{"formula": "amorphous InGaZnO4 (cooled at 3 K/ps)", "case": "O atom (bonded to 1 In and 3 Ga at 1.85 to 2.49 Å), defect-free, quenched sample 4", "xc": "r²SCAN with semicore states", "remark": "such values missed their lab check; a learned potential made the glass", "nuclear quadrupole coupling constant C_Q of ¹⁷O [MHz]": 3.57}